First-principles data

| crystal | symmetry | case | method | remark | result |
|---|---|---|---|---|---|
| beta-zirconium nitride bromide | - | substitutional O impurity at the Br site (O_Br), in the growth that favours it most | r²SCAN+rVV10 with HSE06 band edges | - | formation energy with Fermi level at valence band top (charge +1) 2.39 eV; formation energy with Fermi level at valence band top (charge 0) 2.44 eV; formation energy with Fermi level at valence band top (charge -1) 2.56 eV |
| zinc-blende gallium arsenide | - | pair made of a Ga monovacancy and a substitutional Zn impurity at the Ga site (V_Ga–Zn_Ga) | DFT-r2SCAN | the host may rearrange around Zn_Ga–v_Ga(-1); Zn_Ga–v_Ga can rearrange into a lower defect | transition level above valence band (-1/-2) 0.27 eV |
| NaV₃(PO₄)₃(100) | Ima2 | terminated by half a layer of O over half a layer of NaPO₂, half a layer of O and VO₂ | DFT-r2SCAN | - | tensile surface stress averaged over directions 0.6 N/m |
| antiperovskite Mg₃BiN | - | Mg interstitial (Mgᵢ) | DFT-HSE06 | further charges may be stable | transition level above valence band (+2/+1) 1.25 eV; transition level below conduction band (+2/+1) 0.02 eV; transition level above valence band (+1/0) 1.26 eV; transition level below conduction band (+1/0) 0.00 eV |
| AlAs0.969N0.031 | F-43m | random alloy | DFT-r2SCAN | - | energy of formation -0.63 eV per atom |
| HfSiO4 | I41/amd | Al on Si's site next to Y on Hf's site | DFT-r2SCAN | the host may rearrange around Al_Si–Y_Hf(+1) | transition level above valence band (+1/-1) -0.38 eV |
| Nb₂VSe₆ (niobium vanadium selenide) | P1̄ | - | DFT-HSE06 | - | calculated layer band gap 0.56 eV |
| m-hafnium oxide | - | pair made of an interstitial H atom and a substitutional Al impurity at the Hf site (Hᵢ–Al_Hf) | DFT-HSE06 | shallow levels aren't counted | highest stable charge 1 e; lowest stable charge -2 e |